gaseous Si(SiMe3)F3, name: trifluoro(trimethylsilyl)silane; binary-encounter-Bethe (BEB) theory on G0W0 levels//ωB97X-D3(BJ) (remark: not checked against measurements); electron-impact TICS at 100 eV 17.7 Å²; electron-impact TICS at 200 eV 14.6 Å²; electron-impact TICS at 500 eV 8.84 Å²; electron-impact TICS at 1000 eV 5.43 Å²